Formula  Space group  System  measured  Functional  Remark  Result
Ga₄AlN₂Sb₃  R3m, rhombohedral  -  -  DFT-r2SCAN  -  density ρ 5.492 g/cm^3; average nearest-neighbor distance 2.266 Å; cell parameter a 3.885 Å; c 48.51 Å; mean distance d_avg of the 4 nearest atoms from the Sb site 2.558 Å
TaCo  P4/nmm, tetragonal  -  -  DFT-r2SCAN  -  density ρ 13.66 g/cm^3; average nearest-neighbor distance 2.598 Å; cell parameter a 3.083 Å; c 6.135 Å; mean distance d_avg of the 14 nearest atoms from the Co site 2.804 Å
Co6Sn5Al  Cmmm  spins alternating (001) planes  -  DFT-r2SCAN  -  density ρ 9.194 g/cm^3; average nearest-neighbor distance 2.627 Å
MnCr₆Al₅  Cmmm, orthorhombic  -  -  DFT-PBEsol  doubtful  density ρ 5.296 g/cm^3; average nearest-neighbor distance 2.549 Å; cell parameter a 4.202 Å; b lattice parameter 12.62 Å; c 5.937 Å; mean distance d_avg of the 14 nearest atoms from the Cr site 2.744 Å
InGeBi  Pnma, orthorhombic  -  -  DFT-r2SCAN  -  density ρ 8.342 g/cm^3; average nearest-neighbor distance 3.017 Å; cell parameter a 8.970 Å; b lattice parameter 3.241 Å; c 10.86 Å; mean distance d_avg of the 10 nearest atoms from the Ge site 3.190 Å
Pb4SiGe3  R3m  -  -  DFT-r2SCAN  -  density ρ 7.414 g/cm^3; average nearest-neighbor distance 2.645 Å; cell parameter a 3.989 Å; c 52.40 Å; mean distance d_avg of the 4 nearest atoms from the Pb site 3.090 Å
Na2TiFCl4  P4/mmm  -  -  DFT-HSE06  -  density ρ 2.240 g/cm^3; average nearest-neighbor distance 2.475 Å; cell parameter a 6.975 Å; c 3.880 Å; mean distance d_avg of the 16 nearest atoms from the Na site 3.488 Å
La₆SnPb₂  Amm2, orthorhombic  -  -  DFT-r2SCAN  -  density ρ 7.354 g/cm^3; average nearest-neighbor distance 3.252 Å; cell parameter a 4.720 Å; b lattice parameter 14.91 Å; c 8.772 Å; mean distance d_avg of the 8 nearest atoms from the Sn site 3.297 Å
ordered TiS₀.₅Se₁.₅  P2₁/m, monoclinic  -  -  rVV10  -  density ρ 4.559 g/cm^3; average nearest-neighbor distance 2.513 Å; cell parameter a 6.047 Å; b lattice parameter 3.495 Å; c 12.57 Å; interaxial angle β in the conventional cell 90.86 deg
VNbO₄  I4̄m2, tetragonal  -  -  DFT-r2SCAN  -  density ρ 4.731 g/cm^3; average nearest-neighbor distance 1.978 Å; cell parameter a 3.879 Å; c 9.695 Å; shortest interatomic distance involving V 1.984 Å
Ge2Bi2S5  Cm  -  -  DFT-HSE06  -  density ρ 5.238 g/cm^3; average nearest-neighbor distance 2.498 Å; cell parameter a 12.58 Å; b lattice parameter 5.541 Å; c 8.731 Å; interaxial angle β in the conventional cell 131.1 deg
In₂SnTe  Pmn2₁, orthorhombic  -  -  DFT-r2SCAN  -  density ρ 5.380 g/cm^3; average nearest-neighbor distance 2.834 Å; cell parameter a 4.771 Å; b lattice parameter 9.403 Å; c 6.549 Å; mean distance d_avg of the 4 nearest atoms from the Te site 2.970 Å
BaCd₃O₄  Cmmm, orthorhombic  -  -  DFT-r2SCAN  -  density ρ 7.475 g/cm^3; average nearest-neighbor distance 2.404 Å; cell parameter a 6.945 Å; b lattice parameter 9.840 Å; c 3.501 Å; mean distance d_avg of the 6 nearest atoms from the Cd site 2.427 Å
WCo  Pm3̄m, cubic  -  -  DFT-r2SCAN  not the ground state  density ρ 14.93 g/cm^3; average nearest-neighbor distance 2.598 Å; cell parameter a 3.000 Å; mean distance d_avg of the 8 nearest atoms from the W site 2.598 Å
Rb₂Sc₂Bi₂S  I4/mmm, tetragonal  -  -  r2SCAN+rVV10  -  density ρ 5.174 g/cm^3; average nearest-neighbor distance 2.924 Å; cell parameter a 4.960 Å; c 18.55 Å; mean distance d_avg of the 5 nearest atoms from the Rb site 3.679 Å
Ni₅PbAs  P4/mmm, tetragonal  -  -  DFT-r2SCAN  -  density ρ 10.32 g/cm^3; average nearest-neighbor distance 2.423 Å; cell parameter a 3.777 Å; c 6.495 Å; mean distance d_avg of the 12 nearest atoms from the Pb site 2.673 Å
C12H4Br4Se2S4  P-1  -  -  r2SCAN+rVV10  -  density ρ 2.986 g/cm^3; average nearest-neighbor distance 1.462 Å; cell parameter a 7.250 Å; b lattice parameter 8.209 Å; c 8.536 Å; mean first-shell distance at the Br site 1.900 Å
Mo₅Cu  C2/m, monoclinic  -  -  DFT-r2SCAN  -  density ρ 9.871 g/cm^3; average nearest-neighbor distance 2.592 Å; cell parameter a 9.131 Å; b lattice parameter 2.592 Å; c 8.807 Å; interaxial angle β in the conventional cell 118.7 deg
Cu₂Co₂Al₇  C2/m, monoclinic  -  -  DFT-r2SCAN  -  density ρ 4.939 g/cm^3; average nearest-neighbor distance 2.394 Å; cell parameter a 5.989 Å; b lattice parameter 7.555 Å; c 6.603 Å; interaxial angle β in the conventional cell 102.5 deg
K2TeO2F4  I4/m  -  -  DFT-r2SCAN  -  density ρ 3.420 g/cm^3; average nearest-neighbor distance 2.090 Å; cell parameter a 5.658 Å; c 9.518 Å; mean distance d_avg of the 8 nearest atoms from the K site 2.848 Å
TiW₂O₈  P3̄m1, trigonal  -  -  HSE06+D3  -  density ρ 5.301 g/cm^3; average nearest-neighbor distance 1.779 Å; cell parameter a 5.651 Å; c 6.157 Å; mean distance d_avg of the 6 nearest atoms from the Ti site 1.930 Å
SnS₃  P4/nmm, tetragonal  -  -  DFT-PBEsol  -  density ρ 4.370 g/cm^3; average nearest-neighbor distance 2.579 Å; cell parameter a 3.592 Å; c 12.66 Å; mean distance d_avg of the 6 nearest atoms from the S site 2.789 Å
La₂Pd₂Tl  P4/mbm, tetragonal  -  -  DFT-r2SCAN  -  density ρ 9.204 g/cm^3; average nearest-neighbor distance 2.951 Å; cell parameter a 8.009 Å; c 3.910 Å; mean distance d_avg of the 4 nearest atoms from the Tl site 3.166 Å
iron telluride (FeTe)  I4/m, tetragonal  -  FeTe (tetragonal, P4/nmm): density = 6.8 g/cm³ (298 K)  DFT-r2SCAN  -  density ρ 6.807 g/cm^3; average nearest-neighbor distance 2.563 Å; cell parameter a 9.441 Å; c 4.017 Å; mean distance d_avg of the 7 nearest atoms from the Fe site 2.653 Å